Calculated properties

Rh3ScB2 (P6/mmm), neutral V(B) center, 36-atom cell, μi = μi(pure element) by r2SCAN -> E_form 0.46 eV
Pt5ZrAs (P4/mmm), neutral V(Zr) center, 28-atom cell, μi = μi(pure element) by HSE06 (remark: doubtful: it includes the strain energy of another functional's geometry) -> E_form 4.04 eV
MgCu6Al (P-6m2), neutral Al-on-Cu antisite (site 1 of 2), 24-atom cell, from the pure elements by WC (remark: doubtful: it includes the strain energy of another functional's geometry) -> E_form -0.08 eV
NaSrGaF6 (P312), neutral O interstitial, 27-atom cell, from the pure elements by LDA (remark: doubtful: it includes the strain energy of another functional's geometry) -> E_form 1.95 eV
Cd4Mg3S4Se3 (P1), neutral V(Se) center (next to 3 Cd and 1 Mg), 28-atom cell, μi = μi(pure element) by LDA (remark: doubtful: it includes the strain energy of another functional's geometry) -> E_form 3.36 eV
Cs3H2Br (P-3m1), neutral V(H) center, 24-atom cell, μi = μi(pure element) by PBEsol -> E_form 0.79 eV
ordered Ta0.25Nb0.75Mo (Pmmm), neutral V(Mo) center (next to 6 Nb and 2 Ta), 32-atom cell, μi = μi(pure element) by r2SCAN+rVV10 -> E_form 3.44 eV
Sn3Ge2SiN8 (R3m), neutral N vacancy (site 3 of 4), 56-atom cell, from the pure elements by HSE06 (remark: doubtful: it includes the strain energy of another functional's geometry) -> E_form 2.34 eV